Computed values

ZrVO₄ (P2/c), temperature: 600, mass of: Zr, mass: 31.0
functional: Boltzmann equation in r2SCAN+U, with Zr's mass set to 31
remark: without scattering by spins
Tr(κ_ph)/3 at T = 600 K from the phonon Boltzmann equation at the r2SCAN+U level, with one atomic species assigned a different mass: 5.36 W/(m K)
lattice thermal conductivity along the most conductive direction at 600 K from the Boltzmann transport equation (r2SCAN+U, atomic mass of one element changed): 6.41 W/(m K)
lattice thermal conductivity along the least conductive direction at 600 K (BTE, r2SCAN+U, atomic mass of one element modified): 4.08 W/(m K)
lattice thermal conductivity anisotropy ratio κ_max/κ_min at 600 K (BTE, r2SCAN+U, one element's mass changed): 1.57
isotopically pure κ_lat at 600 K (orientational average, phonon BTE, r²SCAN+U, mass substitution on one element): 5.36 W/(m K)
r²SCAN+U phonon BTE thermal conductivity in the a direction at 600 K with a modified mass for one atomic species: 5.70 W/(m K)

Mg₃NiO₄ (Pm3̄m), temperature: 600, mass of: Ni, mass: 24.3
functional: Boltzmann equation in r2SCAN+U, with Ni's mass set to 24.3
remark: without scattering by spins
Tr(κ_ph)/3 at T = 600 K from the phonon Boltzmann equation at the r2SCAN+U level, with one atomic species assigned a different mass: 26.12 W/(m K)
lattice thermal conductivity along the most conductive direction at 600 K from the Boltzmann transport equation (r2SCAN+U, atomic mass of one element changed): 26.12 W/(m K)
lattice thermal conductivity along the least conductive direction at 600 K (BTE, r2SCAN+U, atomic mass of one element modified): 26.12 W/(m K)
lattice thermal conductivity anisotropy ratio κ_max/κ_min at 600 K (BTE, r2SCAN+U, one element's mass changed): 1.00
isotopically pure κ_lat at 600 K (orientational average, phonon BTE, r²SCAN+U, mass substitution on one element): 27.08 W/(m K)
r²SCAN+U phonon BTE thermal conductivity in the a direction at 600 K with a modified mass for one atomic species: 26.12 W/(m K)